First-principles data

Sr₄Mn₃O₁₀ (I4/mmm, No. 139)
functional: r2SCAN+U
hole effective mass in the ab plane: 1.1 mₑ

C₂H₄O₆P₂Sn₂ (P2₁/c, No. 14)
functional: r2SCAN+rVV10
effective hole mass parallel to b: 1.6 mₑ
hole effective mass at 2 degrees from the direction perpendicular to the ab plane: 1.9 mₑ
hole eff. mass (2° from a): 5.3 mₑ

Sr₂B₂S₅ (P1, No. 1)
functional: r2SCAN+rVV10
hole effective mass at 3° from [011]: 0.52 mₑ
hole effective mass at 20° from [110]: 2.0 mₑ
mh* (28° from a*): 4.8 mₑ

SrCl₂·6H₂O (P321, No. 150)
functional: r2SCAN+rVV10
hole effective mass in the ab plane: 23 mₑ
hole mass parallel to the c-axis: 1.1 mₑ

Rb₄SnGeSe₆ (P1, No. 1)
functional: r2SCAN+rVV10
hole eff. mass (9° from a): 1.4 mₑ
hole effective mass at 12° from [01−1]: 6.0 mₑ
hole effective mass at 17° from [1−1−1]: 27 mₑ

TlHIBr (R3m)
functional: r2SCAN+rVV10
hole effective mass in the ab plane: 3.1 mₑ
hole mass parallel to the c-axis: 2.1 mₑ

Sr₃Sc₂MoO₉ (C2/m, No. 12)
functional: DFT (r2SCAN)
hole mass parallel to the c-axis: 1.3 mₑ
effective hole mass parallel to b: 14 mₑ
hole effective mass along a*: 39 mₑ

Ba2InF8 (P-1)
functional: DFT (r2SCAN)
hole effective mass at 18° from [1−10]: 3.5 mₑ
hole effective mass at 8° from [110]: 7.5 mₑ
hole effective mass at 2 degrees from the direction perpendicular to the ab plane: 49 mₑ

VS₂ (R3m, No. 160)
functional: r2SCAN+rVV10
hole effective mass in the ab plane: 1.5 mₑ
hole mass parallel to the c-axis: 0.77 mₑ

RbYMo₂O₈ (P-3m1, No. 164)
functional: DFT (r2SCAN)
hole effective mass in the ab plane: 3.6 mₑ
hole mass parallel to the c-axis: 4.7 mₑ

SnTeS4 (C2/m)
functional: r2SCAN+rVV10
effective hole mass parallel to b: 0.41 mₑ
m* of holes at 4° from the c-axis: 0.90 mₑ
mh* (4° from a*): 1.2 mₑ

RbLiFe₂Cl₆ (P1, No. 1)
functional: r2SCAN+U+rVV10
hole eff. mass (8° from a): 4.9 mₑ
m* of holes at 17° from the c-axis: 18 mₑ
hole effective mass at 17° from the normal to the ac plane: 45 mₑ